Calculated properties

rev-vdW-DF2 gives Sn2PI [Pmc21, orthorhombic] (-1.5% biaxial strain in the (100) plane) a unit-cell parameter a of 4.133 angstrom, a unit-cell parameter b of 4.997 angstrom, a c-axis length of 11.86 angstrom, a density of 5.358 g/cm^3, a mean distance to the closest neighbouring atom of 2.732 angstrom and a minimum first-shell distance around Sn of 2.533 angstrom.
DFT-LDA predicts that germanium telluride (GeTe) [Pnma, orthorhombic] (remark: doubtful: it includes the strain energy of another functional's geometry) has a total energy with respect to the NaCl-type structure of 9.32 meV atom⁻¹.
DFT-LDA predicts that TiAlO3 [R3c, rhombohedral] (+3% uniaxial strain along [1-100]) has a total magnetic moment per atom of 0.20 Bohr magnetons per atom.
PET-OMAD-S (machine-learned potential) predicts that Cd2SnS2Se [P3m1, trigonal] has an E_f of -0.42 eV per atom.